DFT results

Ba2SrIn2As4 (#12), biaxial ε_∥ = +1.6%, (001) plane by GGA-PBEsol => total energy per atom referenced to zero strain 3.283 meV atom⁻¹, mean biaxial stress (tension positive) 1.134 GPa
MgHg5S2Te4 (#156), biaxial ε_∥ = +2.4%, (0001) plane by PBEsol+D3 => total energy per atom referenced to zero strain 9.085 meV atom⁻¹, mean biaxial stress (tension positive) 2.086 GPa
KBrCl6 (#12), +4.5% shear deformation between [100] and [010] by PET-MAD-S 1.6 (machine-learned potential) => total energy per atom referenced to zero strain 0.615 meV atom⁻¹, shear stress component 0.133 GPa
BaMg2Si2O7 (C2/c), +4.5% biaxial strain in the (001) plane, other dimensions held by rigid-ion Morse (force field) => total energy per atom referenced to zero strain 15.65 meV atom⁻¹, mean biaxial stress (tension positive) 3.099 GPa
Hg2ZnSb2 (P3m1), -1% biaxial strain in the (0001) plane by PET-OMAD-S (machine-learned potential) => total energy per atom referenced to zero strain 0.983 meV atom⁻¹, mean biaxial stress (tension positive) -0.622 GPa
Cr2Ir (#227), +1% biaxial strain in (001), no Poisson relaxation by PET-OMAD-S (machine-learned potential) => total energy per atom referenced to zero strain 4.588 meV atom⁻¹, mean biaxial stress (tension positive) 6.025 GPa
CrFeH (#51), biaxial ε_∥ = -0.75%, (100) plane by PET-MAD-S 1.6 (machine-learned potential) => total energy per atom referenced to zero strain 1.315 meV atom⁻¹, mean biaxial stress (tension positive) -3.636 GPa
NbMoAl6 (#123), uniaxial strain ∥ [001]: -4.5%, transverse dimensions constant by SevenNet-0 (machine-learned potential) => total energy per atom referenced to zero strain 23.11 meV atom⁻¹, tension-positive uniaxial stress -11.64 GPa